Computed values

Compound, Space group, System, Theory, Remark, Result
NiCoPdPt3Si6, No. 6, -, optB86b-vdW, -, calculated band gap 0.00 eV
Pd4Hf3Ge2Si2, No. 12, "Ta_{Hf} center (13-fold site), 1/9 substitution", PBEsol, -, substitution energy 1.60 eV
(110) TaZrHf2Si2 surface, No. 42, 8.9 Å thick film, HSE06, -, work function 3.64 eV
(001) α-silver metavanadate surface, -, 5.3 Å thick film, r2SCAN, -, surface energy 0.48 J/m2
(100) AlZn2Sc2 surface, No. 127, 13.4 Å thick film, r2SCAN, -, work function 3.25 eV
Tl13Na3K8, No. 166, -, PBEsol, -, elastic constant C33 30.35 GPa; elastic constant C44 9.95 GPa; Poisson's ratio (Hill average) 0.259
Mg4RhNi, P4/mmm, -, TM, doubtful, density of states within about 0.2 eV of the Fermi level 0.398 states/eV per atom
(11-20) Ga2Gd surface, No. 191, 8.4 Å thick film, HSE06, -, net magnetic moment 2.52 μB/atom
Si6C5Ge, No. 115, "Vac_{C}^{0} center (site 2 of 3), 48-atom supercell", r2SCAN, -, density of states within about 0.4 eV of the Fermi level 0.096 states/eV per atom
(100) Ni4CaSb2 surface, No. 140, 7.6 Å thick film, LDA, doubtful: it includes the strain energy of another functional's geometry, surface energy 1.51 J/m2
Ni2PTe2, No. 194, "Pt_{Ni} center, 1/12 substitution", r2SCAN+D3(BJ), -, lattice constant a 3.607 Å; lattice constant c 17.35 Å; mean distance from the doped site to its 7 nearest neighbours 2.557 Å; change in volume per atom 1.324 %
Cd4ZnHgS6, Cm, -, PBEsol, -, hole mass (harmonic mean over directions) 0.258 m_e; shear modulus (Hill average) 19.26 GPa; Young's modulus (Hill average) 52.49 GPa; highest zone-centre vibration of the computed cell 304.1 cm⁻¹; median energy of the optical transitions 5.236 eV; energy of mixing from Cd2HgS3 and Cd2ZnS3 in the Imm2 structure 2.299 meV/atom
Mn2Rh3Sb, P-3m1, -, MACE-MPA-0 (machine-learned potential), -, bulk modulus 191 GPa
Ta2NbGe2, P4/mbm, "(100) surface, 3.4 Å film", PBEsol, -, density of states within about 0.2 eV of the Fermi level 1.064 states/eV per atom
Pd2Co3Fe, No. 156, -, r2SCAN, -, calculated band gap 0.00 eV
germanium telluride, -, "As_{Te} center (2-fold site) in a sheet, 1/16 substitution", rev-vdW-DF2, -, work function 4.72 eV
Nb2C, P-3m1, "Mg substituting for Nb, 1 in 18", r2SCAN, -, density of states within about 0.4 eV of the Fermi level 0.430 states/eV per atom
Ga2Cu3Pd4, -, "(10-10)-cut slab, ≈7-Å-thick layer, indices in the ordered crystal's lattice basis", r2SCAN, -, density of states within about 0.2 eV of the Fermi level 0.352 states/eV per atom
TiRu2PbO6, No. 146, "Bi_{Pb} center, 1/4 substitution", WC, doubtful: the smearing may have much effect on the result, density of states within about 0.4 eV of the Fermi level 0.634 states/eV per atom; spin polarisation near the Fermi level -20.29 %; net spin moment of the cell 4.497 μB; largest spin moment on one atom 0.529 μB
(110) barium hexafluorosilicate surface, No. 225, 15.1 Å thick film, rev-vdW-DF2, -, surface energy 0.55 J/m2
ZrSe3, P21/m, "Ni substituting for Se (site 2 of 3), 1 in 24", r2SCAN+rVV10, -, change in volume per atom -0.528 %
Al2Ta2Ti3C3, No. 166, "Vac_{Ti}^{0} center (3-fold site), 40-atom supercell", PBEsol, -, density of states within about 0.4 eV of the Fermi level 0.412 states/eV per atom
(11-20) Sn2Ni3Zr2 surface, No. 160, 10.9 Å thick film, HSE06, -, density of states within about 0.2 eV of the Fermi level 0.312 states/eV per atom
(0001) Nb5Ta2 surface, No. 166, 13.3 Å thick film, LDA, -, work function 3.71 eV
Mo2WS5Te, No. 8, "two-dimensional crystal, 3-layer stack", MGGAC, doubtful, work function 3.99 eV
NiIr4Ca2P3, No. 115, "Cu_{Ir} center (site 3 of 3), 1/12 substitution", r2SCAN, -, substitution energy 0.49 eV
ZrGeO4, C2/c, "Mn substituting for Zr, 1 in 4", r2SCAN, -, substitution energy 7.82 eV
TlTaF6, R-3m, "(11-20) surface, 3.9 Å film", SevenNet-0 (machine-learned potential), -, surface energy 0.12 J/m2
CuCa4, No. 2, -, vdW-DF3-opt2, -, density of states within about 0.4 eV of the Fermi level 1.012 states/eV per atom
BaSrCdPBi, Cmc21, "(100) surface, 4.6 Å film", r2SCAN, -, electron affinity 2.76 eV
PtAg2, P-3m1, -, HSE06, -, density of states within about 0.2 eV of the Fermi level 0.292 states/eV per atom; mean Fermi velocity 10.82 10⁵ m/s
Pt3Te2, R32, "(10-11) surface, 14.1 Å film", LDA, -, density of states within about 0.2 eV of the Fermi level 0.428 states/eV per atom